formula; case; method; remark; result
silylated α-cristobalite SiO2(101) (OSiMe3 coverage 2.4 nm⁻², OH coverage 2.4 nm⁻²); band of the symmetric Si-C stretch of CH3 bonded to Si (one mode per cell) at the reacting site after the step O-H* + SiMe3(NMe2) → O-SiMe3* + HNMe2, 1.6 nm² cell; GGA-PBEsol; "not checked against measurements; one of several forms of this termination; the product may have lower forms; less sure, as it couples to atoms that were held; rough, from few k-points"; infrared intensity (per cell, summed over both in-plane directions) 2.3 km/mol
bare Mo(110) surface; "band of the in-plane vibration of H bonded to three Mo (the lower in wavenumber of 2 such; one mode per cell) at the reacting site after the step N2H4 → NHNH2* + H* (N2H4 dissociates at a bond to H), 1.1 nm² cell"; rev-vdW-DF2; "not checked against measurements; the product may have lower forms"; infrared intensity (per cell, field normal to the surface) 0.0 km/mol
H/Si(111) (H-capped everywhere but the reacting site); band of the symmetric Si-H stretch of SiH2 bonded to two Si (one mode per cell) at the reacting site after the step Si2H6(g) → Si2H5* + H* (at two neighbouring top atoms (bare Si and bare Si)), 1.2 nm² cell; r2SCAN+rVV10; "not checked against measurements; the product may have lower forms"; infrared intensity (per cell, field normal to the surface) 1.6 km/mol
bare Ir(111); band of the torsion of CH3 bonded to N (4 modes per cell) at the reacting site after the step Hf(NMe2)4 → Hf(NMe2)3* + NMe2*, 1.0 nm² cell; rev-vdW-DF2; "not checked against measurements; the product may have lower forms"; infrared intensity (per cell, field normal to the surface) 0.5 km/mol
β-Si3N4(0001) covered with NH2 (6.0 nm⁻²) and NH (6.0 nm⁻²); band of the symmetric N-H stretch of weakly hydrogen-bonded NH2 bonded to Si (4 modes per cell) at the reacting site before the step N-H* + HfCl4 → N-HfCl3* + HCl, 1.5 nm² cell; GGA-PBEsol; "not checked against measurements; rough, from few k-points"; infrared intensity (per cell, summed over both in-plane directions) 950 km/mol
hydroxylated α-Al2O3(0001) with a bridging OH density of 15.3 nm⁻²; "band of the O-H stretch of hydrogen-bonded OH bonded to two Al (the higher in wavenumber of 2 such; one mode per cell) at the reacting site before the step O-SiMe3* + AlMe3 → O-AlMe2* + SiMe4 (earlier: SiMe3(NMe2) binds at O-H and loses NMe2 as HNMe2), 1.4 nm² cell"; rev-vdW-DF2; not checked against measurements; infrared intensity (per cell, field normal to the surface) 140 km/mol
amorphous InGaZnO4 slab bearing 6.9 OH per square nanometer of surface; "band of the bend of OH bonded to Al and In (the higher in wavenumber of 2 such; one mode per cell) at the reacting site after the step O-H* + AlMe3 → O-AlMe2* + CH4, 1.2 nm² cell"; r2SCAN+rVV10; "not checked against measurements; one small patch, and a learned potential made the glass; the product may have lower forms"; infrared intensity (per cell, field normal to the surface) 68 km/mol